| Crystal | Symmetry | Case | Theory | Remark | Result |
|---|---|---|---|---|---|
| La2FeZnO6 | R-3 | at a pressure of 5 GPa | r²SCAN | doubtful | frequency of the lowest Γ-point optical mode (negative values denote imaginary frequencies) 16.52 cm-1 |
| SrSc2O4 | Ama2 | - | r²SCAN+rVV10 | - | theoretical band gap 3.90 eV |